Q: What does ωB97M-V/SMD//B3LYP-D4 with no outer waters give for the aqueous [CoCl5(OH)]³⁻ ion (S = 0 state in an octahedral environment) (remark: a closed shell was kept, though an open one is lower)?
A: The lowest Co–Cl bond order (Wiberg) is 0.35, the max. WBI(Co–Cl) is 0.42 and the WBO(Co–OH) is 0.49.

Q: What does ωB97M-V/SMD//B3LYP-D4 with no outer waters give for [CoCl3(OH)]²⁻ in aqueous solution (tetrahedral, quartet)?
A: The lowest Co–Cl bond order (Wiberg) is 0.29, the max. WBI(Co–Cl) is 0.30 and the WBO(Co–OH) is 0.33.